Simulation summary

r2SCAN meta-GGA run on Sr7CaCr8O32 (P1) finished: shear modulus = 29 GPa, Young's modulus = 75 GPa
r2SCAN meta-GGA run on rhombohedral Ba2NiRh (R3m), (0001) surface finished: surface energy = 0.22 J/m2
r2SCAN+rVV10 run on tetragonal ordered Mg0.75Hg0.25Te (I-42m) finished: binding energy of a hydrogen-like donor = 30.7 meV, orbital radius of a hydrogen-like donor = 24.3 Å, static permittivity that screens a point charge = 9.7
BEEF-vdW, on RPBE's structures run on ZnRu2O6 (P321), (10-10) surface finished: adsorption energy of H by BEEF-vdW = -0.98 eV, adsorption energy of S by BEEF-vdW = -0.01 eV, adsorption energy of H less that of S by BEEF-vdW = -0.97 eV